compound, space group, case, functional, remark, result
tantalum mononitride (TaN), #189, Be_i migration, RPBE on r²SCAN geometries, not checked against measurements, migration barrier (along [001]) 0.95 eV; migration barrier (in all three dimensions) 1.97 eV
wurtzite GaN, P63mc, "Fe on Ga's site next to interstitial N, net spin 3 μB at charge +1 and 4 μB at charge 0, in a metastable form at charge +1", r2SCAN, may be a broken-symmetry spin state; such values missed their lab check, emission width at 0 K (electron capture at charge +1) 0.42 eV
monoclinic ZrO2, P21/c, "F on O's site next to Ge on Zr's site, charge 0, spin 1/2, on the O site with 3 Zr at a mean 2.09 Å, about C1 symmetry, nucleus: Ge with 4 O at 1.83 to 2.23 Å, part of the defect and with the most spin", r²SCAN on HSE06 geometries, this charge is never the stable one; the isotropic part lacks core polarization, isotropic ⁷³Ge hyperfine coupling a -1079 MHz; axial ⁷³Ge hyperfine coupling b (A∥ = a + 2b) -13.8 MHz
"*CH3CH2OH → *CH3CHOH + *H on CH2CHCH2*-precovered Ru(0001), 2.9 CH2CHCH2* nm⁻²", -, periodic surface cell of 1.02 square nanometres, RPBE//rev-vdW-DF2, any barrier to entering the layer is left out, energy of the transition state relative to the gas-phase reactant 1.48 eV
"amorphous mixed oxide of indium, gallium and zinc in the atomic proportions 2:3:1", -, "Ga atom (bonded to 5 O; 3.21 Å from the defect) at an O vacancy holding one H (charge +1; as H on metal; the missing O was bonded to 1 In and 2 Ga; nearest metals Ga at 1.8 Å, In at 1.9 Å, Ga at 2.8 Å, Ga at 3.3 Å and Ga at 3.4 Å)", HSE06 on r²SCAN geometries, "such values missed their lab check; a learned potential made the glass; the sign means little, as η is near 1", quadrupole coupling C_Q of ⁷¹Ga 9.1 MHz
"amorphous mixed oxide of indium, gallium and zinc in the atomic proportions 1:2:1", -, "Zn atom (bonded to 5 O; 3.62 Å from the defect) at an O vacancy with one H 3.9 Å away (charge -1; as H on metal; the missing O was bonded to 1 In, 2 Ga and 1 Zn; the metals nearest to the vacant site are Ga at 1.8 Å, In at 2.0 Å, In at 2.2 Å, Zn at 2.5 Å and In at 3.2 Å)", r2SCAN, "such values missed their lab check; a learned potential made the glass; the structure isn't a minimum in HSE06; metals trap two of the electrons, and in HSE06 such forms are almost never as stable as charge +1", quadrupole coupling C_Q of ⁶⁷Zn 18.7 MHz; field-gradient asymmetry η 0.66
reactant complex of the gas-phase addition MoO2(acac)2 + SiH2Cl2 → MoO(SiH2ClO)(acac)2Cl, -, singlet; acac: acetylacetonate, ωB97X-D3(BJ), -, Si-Cl distance (bond that the reaction breaks) 2.05 Å; Si-Cl Mayer bond order (bond that the reaction breaks) 1.11; Mo-Cl distance (bond that the reaction forms) 4.15 Å; Mo-Cl Mayer bond order (bond that the reaction forms) 0.00; Si-O distance (bond that the reaction forms) 2.79 Å; Si-O Mayer bond order (bond that the reaction forms) 0.06
hafnon (hafnium orthosilicate), -, "Al substitutional on Si next to a N substitutional on O, charge +3, spin 1/2, about C1 symmetry, nucleus: N with 1 O at 1.16 Å, part of the defect and with the most spin", r²SCAN on HSE06 geometries, in a test radical the isotropic part was over 25% off the all-electron value, isotropic ¹⁴N hyperfine coupling a 35.2 MHz; axial ¹⁴N hyperfine coupling b (A∥ = a + 2b) 42.6 MHz
HZO (HfZrO4), #7, "La substitutional on Zr next to an Y substitutional on Zr, polar orthorhombic phase, Hf and Zr in alternate (001) planes, charge -1, spin 1/2, about C1 symmetry, nucleus: La with 8 O at 2.29 to 2.94 Å, part of the defect, 2.29 Å from the atom with the most spin", DD-PBE0 on HSE06 geometries, this charge is never the stable one; the isotropic part lacks core polarization, isotropic ¹³⁹La hyperfine coupling a 126 MHz; axial ¹³⁹La hyperfine coupling b (A∥ = a + 2b) 53.6 MHz
alpha-aluminum oxide, #167, "Mo substitutional on Al, charge +2, spin 1/2, about C1 symmetry, nucleus: O with 3 Al at 1.89 to 2.05 Å and 1 Mo at 1.93 Å, 1.93 Å from the atom with the most spin", r²SCAN on HSE06 geometries, -, quadrupole coupling eQVzz/h of ¹⁷O 2.97 MHz; net spin on the atom (in its Voronoi cell) 0.073 electrons
H diffusion along the coincidence interface of Rh(111) with Ta-terminated WC-type TaN(0001), -, "matched at 16:13 surface cells, rotated by 13.9°, TaN strained by 1.5% and 1.5%", RPBE, the same calculation in r2SCAN missed its lab check; an idealized interface, segregation energy from its most stable site in bulk Rh (negative if bound) -0.41 eV
B adatom on W(110), -, -, PBEsol, not checked against measurements, adsorption energy from the free atom (negative if bound) -6.846 eV
bare (0001) β-Si3N4, -, "C atom (bonded to O and 2 Co, and to N of the surface) of intact adsorbed dicobalt hexacarbonyl tert-butylacetylene, surface coverage 0.67 nm⁻²", r²SCAN ΔSCF on r²SCAN+rVV10 geometries, "not checked against measurements; the surface is metastable, as it has a lower form; partly dissociated, with a bond stretched by over 18%; at best metastable, as a reacted form is lower; a bond of the surface opens; less sure, as electrons probably drifted into a level that the hole pulls down", "core-level C 1s binding-energy shift (relative to C bonded to O and Co in gaseous CCTBA, a mean over 6 such atoms) -1.26 eV; final-state (screening) part of the C 1s shift (relative to C bonded to O and Co in gaseous CCTBA, a mean over 6 such atoms) -2.37 eV"
the gas-phase ion-pair formation e⁻ + TeMe(OtBu) → Te(OtBu)⁺ + CH3⁻ + e⁻, -, -, PBE0-D3(BJ)//ωB97X-D3(BJ), not checked against measurements, thermochemical threshold energy at 0 K 10.16 eV
amorphous InZnO_x (In/Zn = 1/3), -, "O atom (bonded to 1 In and 2 Zn; 2.99 Å from the defect) at an O vacancy with one H 3.0 Å away (charge -1; as H on metal; the missing O was bonded to 1 In and 3 Zn; the metals nearest to the vacant site are Zn at 1.4 Å, Zn at 1.5 Å, In at 2.1 Å, Zn at 2.5 Å and Zn at 3.2 Å)", HSE06 on r²SCAN geometries, "such values missed their lab check; a learned potential made the glass; it may ionize in a larger cell; metals trap two of the electrons, and in HSE06 such forms are almost never as stable as charge +1", quadrupole coupling C_Q of ¹⁷O 3.45 MHz
a-InGaZnO4 terminated by OH at an areal density of 6.9 nm⁻², -, "band of the twist of SiH2 bonded to two O (mixed with the bend of OH bonded to two Zn; one mode per cell) at the reacting site after the step O-H* + O-SiH2(NHtBu)* → (O)2SiH2* + tBuNH2 (earlier: SiH2(NHtBu)2 binds at O-H and loses NHtBu as tBuNH2), slab model with a cell area of 1.2 nm²", r²SCAN+rVV10, "not checked against measurements; one small patch, and a learned potential made the glass; the product may have lower forms", "infrared intensity (per cell, field normal to the surface) 4.2 km/mol"
Re + Ir system (two neutral atoms in free space), -, "lowest-lying state found, classical elastic scattering, repulsive part of the interaction, vs. relative kinetic energy", scalar-relativistic PBE0, not checked against measurements, momentum-transfer cross section (at 100 eV) 5.16 Å²; momentum-transfer cross section (at 300 eV) 3.57 Å²; momentum-transfer cross section (at 1000 eV) 2.19 Å²; momentum-transfer cross section (at 3000 eV) 1.30 Å²
clean Si(001)-(2×1) surface with rebonded SB step edges, -, "reaction C2H2(g) → C2H2* (addition to dangling bonds; one C atom bonds to each site) at two neighbouring rebonded atoms at a step's foot (bare Si and bare Si), 4.73 nm² simulation cell", rev-vdW-DF2//r²SCAN+rVV10, "r2SCAN+rVV10 missed its lab check on barriers; a barrierless path may exist; a higher saddle may lie on the way; a lower path may exist; a structure isn't fully relaxed; its electronic state is in doubt; the saddle may be that of another motion; the steps were kept buckled, though a level form with spins is lower in some methods", reverse barrier 2.27 eV
gaseous Ti(OEt)4, -, name: tetraethoxotitanium, binary-encounter-Bethe (BEB) theory on G0W0 levels//ωB97X-D3(BJ), not checked against measurements, total electron-impact ionization cross section at 70 eV 34.7 Å²; total electron-impact ionization cross section at 100 eV 34.3 Å²; total electron-impact ionization cross section at 200 eV 27.9 Å²; total electron-impact ionization cross section at 500 eV 16.7 Å²; total electron-impact ionization cross section at 1000 eV 10.2 Å²
gaseous WO, -, name: tungsten monoxide, binary-encounter-Bethe (BEB) theory on G0W0 levels//ωB97X-D3(BJ), not checked against measurements; a ground state's spin is unsure, peak total electron-impact ionization cross section 7.66 Å²; electron energy at the peak of the ionization cross section 64 eV
low quartz (silicon dioxide), -, "C substitutional on O next to an O vacancy defect, total spin moment of 0 μB in the +2 charge state and 1 μB in the +1 charge state", DD-r²SCAN, an unsure charge correction; such values missed their lab check, "relaxation energy (charge +2, from the geometry of charge +1) 1.24 eV; Huang Rhys factor (charge +2, from the geometry of charge +1) 27; effective phonon energy (charge +2, along the +2/+1 configuration coordinate) 37 meV; relaxation energy (charge +1, from the geometry of charge +2) 1.40 eV; Huang Rhys factor (charge +1, from the geometry of charge +2) 29; effective phonon energy (charge +1, along the +2/+1 configuration coordinate) 41 meV"
α-quartz GeO2, P3121, "vacancy of Ge next to a vacancy of O, charge +1, spin 1/2, about C1 symmetry, nucleus: Ge with 4 O at 1.74 to 1.77 Å, 1.77 Å from the atom with the most spin", HSE06, -, quadrupole coupling eQVzz/h of ⁷³Ge 8.84 MHz; field-gradient asymmetry η 0.31; net spin on the atom (in its Voronoi cell) -0.005 electrons; net s spin on the atom (in its PAW sphere) -0.008 electrons; net p spin on the atom (in its PAW sphere) -0.013 electrons; net d spin on the atom (in its PAW sphere) 0.008 electrons
AlP (F-43m) with Cd on 3.12% of the Al sites (7.6×10²⁰ cm⁻³), -, "periodic array of neutral dopants, at the undoped r2SCAN lattice, no spin-orbit coupling", HSE06 on r²SCAN geometries, "not checked against measurements; the mass is rough, as the band is strongly mixed", "band velocity relative to the undoped band's (corrected for the array's band folding, at the Fermi surface) 0.95"
"amorphous mixed oxide of indium, gallium and zinc in the atomic proportions 2:1:2", -, "O atom (bonded to 2 In and 1 Zn; 2.63 Å from the defect) at an O vacancy holding one H (charge +1; as H on metal; the missing O was bonded to 3 In and 1 Zn; nearest metals In at 1.8 Å, Zn at 2.0 Å, In at 2.2 Å, Ga at 3.5 Å and Zn at 3.7 Å)", r2SCAN, such values missed their lab check; a learned potential made the glass; includes a lasting rearrangement of the glass, quadrupole coupling C_Q of ¹⁷O 5.54 MHz; field-gradient asymmetry η 0.65